With HISS, we obtain for Sn2Pb3Si3 in Amm2 (remark: doubtful: the cell and its end members may not have kept one structure) a formation energy referenced to the Amm2 phases of Sn5Si3 and Pb5Si3 of 27.05 meV atom⁻¹.